At the derived from HSE06, and from the study of self-trapping (r²SCAN+rVV10, with the carrier's self-interaction removed), with any spin-orbit correction level, triclinic Rb6SbTe5O11F7 (P-1, no. 2) shows a calculated conduction band minimum relative to the small hole polaron level, with any spin-orbit correction to E_g of 1.90 eV.